DFT results

(010) Cd2 Se1 Te2 Zn1 surface (space group #44), 8.8 Å thick film by PBEsol => surface energy 0.30 J/m2
(010) C1 N2 Ta3 surface (space group #44), 4.5 Å thick film by PET-OMAD-S (machine-learned potential) => surface energy 3.39 J/m2
(11$\bar{2}$0) Al1 Ga1 N1 P1 surface (space group #156), 5.2 Å thick film by SevenNet-l3i5 (machine-learned potential) => surface energy 0.53 J/m2
(100) Au5 Pt1 surface (space group #12), 7.1 Å thick film by EAM (force field) => surface energy 0.33 J/m2
(0001) alpha-quartz silicon dioxide surface (space group #154), 11.0 Å thick film by PBE+D3(BJ) (remark: doubtful: it includes the strain energy of another functional's geometry) => surface energy 2.26 J/m2 [experimental value: SiO2 (quartz, P3121): mean surface energy = 0.78 J/m² (powder)]
(110) chalcopyrite silver aluminium telluride surface, 6.6 Å thick film by PBEsol (remark: doubtful: it includes the strain energy of another functional's geometry) => surface energy 0.31 J/m2
WMoN (space group I41md), (110) surface, 6.0 Å film by MACE-MPA-0 (machine-learned potential) => surface energy 2.32 J/m2
(100) In2 S1 Se1 surface (space group #31), 6.1 Å thick film by SCAN (remark: doubtful: it includes the strain energy of another functional's geometry) => surface energy 0.61 J/m2